DFT results

| formula | system | theory | remark | result |
|---|---|---|---|---|
| thermal ALD of RuSi on Ru/Si-terminated CsCl-type RuSi(110) from Ru(dmbd)(CO)3, then Si2H6 | doses: 10 Pa for 2 s then 100 Pa for 10 s, with 5 s purges, dmbd: 2,3-dimethylbutadiene | a mean-field microkinetic model on rev-vdW-DF2 (worse than guessing on published processes) | this model missed its lab check; growth from the precursor alone may be false; the model has no sink for the precursor's carbon, so any that stays limits growth; no growth of RuSi, with solid SiC favoured; that may be false, as this functional puts deposition too far uphill | net Ru deposition per ALD cycle at 100 °C 0.00 atoms/nm²; net Si deposition per ALD cycle at 100 °C 0.00 atoms/nm²; net Ru deposition per ALD cycle at 200 °C 0.00 atoms/nm²; net Si deposition per ALD cycle at 200 °C 0.00 atoms/nm² |
| thermal ALD of Ru on Ru(10-15) from Ru(tmm)(CO)3, then O3 | doses: 10 Pa for 2 s then 100 Pa for 10 s, with 5 s purges, tmm: trimethylenemethane | a mean-field microkinetic model on rev-vdW-DF2 (worse than guessing on published processes) | this model missed its lab check; every site acts as a step edge in the model; the precursor already loosens a ligand as it lands; the model has no sink for the precursor's carbon, so any that stays limits growth; saturation is unsure, as dense layers rebuild the surface; self-limited growth | net Ru deposition per ALD cycle at 200 °C 5.8 atoms/nm²; net Ru deposition per ALD cycle at 300 °C 6.7 atoms/nm²; net Ru deposition per ALD cycle at 400 °C 6.2 atoms/nm² |